Computed values

HISS predicts that GaMoNbSc in P4mm (-0.5% biaxial strain in the (110) plane) (remark: without LO-TO splitting) has a highest phonon wavenumber at q = 0 (without LO–TO splitting) of 296 1/cm. HSE06 predicts that Ta2Mn3Si in R-3m (remark: doubtful) has a mean atomic volume of 15 Å^3/atom. PET-OMat-S (machine-learned potential) gives Cr5Cu in Cmmm a lowest optical-branch frequency at the BZ center (negative for an imaginary mode) of 102.4 1/cm. GGA-PBEsol predicts that barium metatantalate in P-31m (remark: doubtful) has a conduction-band effective mass of 1.89 m0. GGA-PBEsol gives ordered Ta<sub>0.5</sub>Nb<sub>0.5</sub>Al<sub>3</sub> in P4/mmm a mean atomic volume of 17 Å^3/atom. TM gives AgAu<sub>4</sub>Sn<sub>3</sub> in Pmm2 (+1% uniaxial strain along [001]) a computed bandgap of 0.0 eV. PET-MAD-S 1.6 (machine-learned potential) gives ordered Sc<sub>0.625</sub>Al<sub>0.375</sub>N in P4mm an elastic modulus C<sub>44</sub> of 193.6 GPa, a polycrystalline Poisson's ratio ν (Hill average) of 0.174, a longitudinal wave velocity of the polycrystalline aggregate of 10.27 km s⁻¹, a transverse wave speed c<sub>T</sub> in a polycrystalline solid of 6.451 km s⁻¹ and a Debye temperature Θ<sub>D</sub> from the average sound velocity of 972.8 K. GGA-PBEsol predicts that Mg<sub>2</sub>MoO<sub>8</sub>Sc<sub>2</sub>W in C2/m (-1.5% uniaxial strain along [010]) (remark: not the ground state) has a mean atomic volume of 11 Å^3/atom. HSE06 gives Ba<sub>4</sub>GeO<sub>4</sub>Se<sub>4</sub>Si in Pm a computed bandgap of 3.1 eV. PET-OMat-S+D3(BJ) (machine-learned potential) predicts that ordered Sn<sub>0.2</sub>Si<sub>0.8</sub>C in R3m has a K<sub>0</sub> of 188 GPa. HSE06 predicts that NSc<sub>2</sub>Zr in Immm has an electronic DOS in a window of about ±0.2 eV centered on the Fermi energy of 0.594 states/eV per atom and an average v<sub>F</sub> of 3.483 10⁵ m/s. PET-MAD-S 1.6 (machine-learned potential) gives ordered ZrIn<sub>0.5</sub>Al<sub>0.5</sub> in P4/mmm (+1% biaxial strain in the (100) plane, other dimensions held) (remark: without LO-TO splitting) a highest phonon wavenumber at q = 0 (without LO–TO splitting) of 301 1/cm. GGA-PBEsol gives CuNiZr<sub>4</sub> in I422 an electronic DOS in a window of about ±0.2 eV centered on the Fermi energy of 1.038 states/eV per atom. HSE06 gives Ba<sub>2</sub>PdPtTe<sub>2</sub> in Pc a conduction-band effective mass of 0.13 m0. PET-OMat-S (machine-learned potential) gives As<sub>2</sub>Ga<sub>3</sub>InP<sub>2</sub> in Pm a lowest optical-branch frequency at the BZ center (negative for an imaginary mode) of 39.41 1/cm. r²SCAN gives VMo2CrO6 in R3 (remark: doubtful: the cells may be in different spin or electronic states, so their differences needn't come from the stated change) a lowest optical-branch frequency at the BZ center (negative for an imaginary mode) of 160.1 1/cm. G0W0+BSE gives rock-salt MgSe in Fm-3m (-1% biaxial strain in the (001) plane) a refractive index at 589 nm including excitonic effects of 2.753. When unstrained MgSe (halite type, Fm-3m) is measured, the refractive index is 2.48 (at 589 nm). HSE12 predicts that L12 Al<sub>3</sub>Y has a mean atomic volume of 19 Å^3/atom. WC gives IrMnRhSn in Pmmm (remark: not the ground state) a net magnetization of 1.1 Bohr magnetons per atom. GGA-PBEsol predicts that lithium phosphide in Pm-3n (remark: doubtful) has an ε<sub>∞</sub> (isotropic average) of 8.487 and an isotropically averaged refractive index n(λ → ∞) of 2.913. HSE06 gives Pd<sub>3</sub>Sc<sub>2</sub>Sn<sub>2</sub> in R3m an electronic DOS in a window of about ±0.2 eV centered on the Fermi energy of 0.540 states/eV per atom. r²SCAN gives GeO<sub>8</sub>P<sub>2</sub>Sr in C2/m (+0.5% uniaxial strain along [010]) a d<sub>max</sub> from Ge to its first coordination shell of 1.896 Å and an average lateral strain of -0.182 %. r²SCAN gives Hf<sub>2</sub>InMo in P4/mmm (at 2 GPa) an a-axis lattice constant of 3.436 Å, a cell length c of 6.659 Å, a ρ of 11.99 g/cm3, a mean nearest-neighbour distance of 2.902 Å, a shortest Mo–neighbor distance in the first coordination shell of 2.855 Å and a d<sub>max</sub> from Mo to its first coordination shell of 2.855 Å. rVV10 predicts that CdGe<sub>2</sub>O<sub>6</sub>Sn in R3 (remark: doubtful: it relaxed to a cell whose proportions differ from the given one's by over 8%) has an elastic modulus C<sub>13</sub> of 38.82 GPa, an elastic modulus C<sub>33</sub> of 37.26 GPa, an elastic modulus C<sub>44</sub> of 10.03 GPa and a polycrystalline Poisson's ratio ν (Hill average) of 0.320. MACE-MPA-0 (machine-learned potential) predicts that CuScSe<sub>2</sub> in P-42<sub>1</sub>m has a lowest optical-branch frequency at the BZ center (negative for an imaginary mode) of 62.14 1/cm. PBEsol+DMFT gives CaO<sub>6</sub>Rh<sub>2</sub> in P-31m a computed bandgap of 0.0 eV. r²SCAN gives NaLaSnO4 in P4/nmm a lowest optical-branch frequency at the BZ center (negative for an imaginary mode) of -39.57 1/cm, an ε<sub>∞</sub> (isotropic average) of 3.775, an isotropically averaged refractive index n(λ → ∞) of 1.943 and a birefringence (n<sub>e</sub> − n<sub>o</sub>) of -0.025. GGA-PBEsol gives Zn2Al3InO8 in R-3m a longitudinal wave velocity of the polycrystalline aggregate of 7.572 km s⁻¹, a transverse wave speed c<sub>T</sub> in a polycrystalline solid of 4.152 km s⁻¹ and a Debye temperature Θ<sub>D</sub> from the average sound velocity of 634.5 K. PET-OMAD-S (machine-learned potential) gives PbSi<sub>3</sub> in C2/m an E<sub>form</sub> of 0.3 eV per atom. GGA-PBEsol predicts that ordered Ta<sub>0.75</sub>Nb<sub>0.25</sub>N in Pmm2 (remark: without LO-TO splitting) has a highest phonon wavenumber at q = 0 (without LO–TO splitting) of 623 1/cm. WC predicts that As<sub>4</sub>Be<sub>2</sub>GeSn in I-4 (+2% biaxial strain in the (001) plane, other dimensions held) has an E<sub>strain</sub> of 8.010 meV per atom and a mean in-plane stress (negative in compression) of 3.034 GPa. GGA-PBEsol predicts that CsMgN<sub>3</sub>O<sub>6</sub> in R3 (remark: without LO-TO splitting) has a highest phonon wavenumber at q = 0 (without LO–TO splitting) of 1392 1/cm.